| formula | symmetry | functional | result |
|---|---|---|---|
| NbRhCu2Ni2 | Imm2 | MVS | DOS near EF (about ±0.2 eV) 0.671 states/eV per atom |
| Co5Al4Ge | P4/mmm | MS-B86bl | ΔHf -0.5 eV atom⁻¹ |
| NbMo2Ni | R-3m | HSE06 | DOS near EF (about ±0.2 eV) 0.681 states/eV per atom; average vF 5.183 10⁵ m/s |
| Mg6Zn4CdSi | Cmmm | PET-MAD-S 1.6 (machine-learned potential) | ΔHf 0.0 eV atom⁻¹ |